Calculated properties

- ordered Hf0.25Ti0.75Ge [#47], applied [100]–[010] shear of +1.12%: LDA density of states within about 0.2 eV of the Fermi level 0.547 states/eV per atom, energy relative to the unstrained cell 0.224 meV/atom, shear stress 0.395 GPa
- NbIrCuAl [P42/mmc]: r2SCAN reflectance at 589 nm 50.26 %, refractive index at 589 nm 3.612, extinction coefficient at 589 nm 2.789, refractive index at 193 nm 1.834, extinction coefficient at 193 nm 2.582
- NiMoTiSi3 [#38]: OFR2 (remark: doubtful: it includes the strain energy of another functional's geometry) energy of formation -0.3 eV/atom
- Zn5RuZr [#123]: r2SCAN volume 17 Å³/atom
- NiPtCo2Si2 [#115]: PET-OMat-S (machine-learned potential) elastic constant C44 53.72 GPa, Poisson's ratio (Hill average) 0.331, longitudinal speed of sound in a polycrystal 5.591 km/s, transverse speed of sound in a polycrystal 2.812 km/s, elastic Debye temperature 397.7 K
- WTaS5 [#15], pressurized to 3 GPa: r2SCAN calculated band gap 0.0 eV
- C7H11NO4 [#4], pressurized to 1 GPa: r2SCAN+rVV10 hole mass (harmonic mean over directions) 3.166 m_e
- AlAgGeS4 [#1]: PBE0 (remark: doubtful: it includes the strain energy of another functional's geometry) energy relative to the I-4 order 102.5 meV/atom
- ScSiGe [#63]: PET-MAD-S 1.6 (machine-learned potential) lowest optical phonon at the zone centre (negative if imaginary) -41.83 cm⁻¹
- TlCaNaSi [#216]: PET-OMat-S (machine-learned potential) longitudinal speed of sound in a polycrystal 3.095 km/s, transverse speed of sound in a polycrystal 1.418 km/s, elastic Debye temperature 162.0 K
- Zn2Cd3MgS6 [#156]: PET-OMAD-S+D3(BJ) (machine-learned potential) bulk modulus 68 GPa
- NiFe3 [#166]: vdW-DF-cx net moment 2.1 μB/atom
- NbCr2TiO8 [#21]: r2SCAN density of states within about 0.4 eV of the Fermi level 0.183 states/eV per atom, spin polarisation near the Fermi level 100 %, largest spin moment on one atom 2.486 μB
- C2H6Cl5SeTa [#36], pressurized to 1 GPa: r2SCAN+D3(BJ) volume 16 Å³/atom
- Co3Ga [Pm-3m], -1% biaxial strain in the (001) plane: WC net moment 1.0 μB/atom
- Sc4S3 [#65], applied [010]–[100] shear of +1.12%: PBEsol density of states within about 0.2 eV of the Fermi level 0.464 states/eV per atom, energy relative to the unstrained cell 0.283 meV/atom, shear stress 0.437 GPa
- InHgAsS [#160]: r2SCAN volume 27 Å³/atom
- Rh6Ru2Cr [#12]: r2SCAN+rVV10 volume 13 Å³/atom
- ordered Hf1.5Ti0.5Pt3 [#38]: r2SCAN volume 17 Å³/atom
- SnSi8C [#160]: HSEsol density of states within about 0.2 eV of the Fermi level 0.094 states/eV per atom
- Ga5P3As2 [C2]: HSE06+BSE median energy of the optical transitions 4.385 eV
- MgZrCoIn [F-43m], on the lattice of MgZrIrIn: r2SCAN mean distance to the nearest neighbour 2.857 Å, mean distance from the Co site to its 8 nearest neighbours 2.857 Å
- MoMnF6 [#194]: PBEsol energy of formation -1.9 eV/atom
- IrTi5 [#12]: LDA (remark: doubtful: it includes the strain energy of another functional's geometry) energy of formation -0.3 eV/atom
- Co6TaTi [#225]: vdW-DF2 energy of formation -0.3 eV/atom
- In3Al2Sb2As3 [Imm2], +3% biaxial strain in the (010) plane: HSE06 calculated band gap 0.4 eV
- MnB [#63], biaxially strained by -0.8% in the (010) plane: LDA density of states within about 0.2 eV of the Fermi level 0.511 states/eV per atom, mean Fermi velocity 3.062 10⁵ m/s, spin polarisation near the Fermi level 9.87 %
- C6H12N2S4Sn [C2/c]: PBEsol mean electron mass 2.21 m_e
- Ga2Sc3In2N7 [#107]: PBEsol (remark: doubtful: the gap is so narrow that the bands may be crossed or inverted) calculated band gap 0.1 eV
- ordered Mg0.25Hg0.75Se [#7]: SevenNet-l3i5 (machine-learned potential) energy of formation -0.5 eV/atom
- Re2V2S3Te5 [#156]: rVV10 density of states within about 0.4 eV of the Fermi level 0.699 states/eV per atom, spin polarisation near the Fermi level -3.89 %
- Zn3PbHg2S6 [P1]: PBEsol volume 23 Å³/atom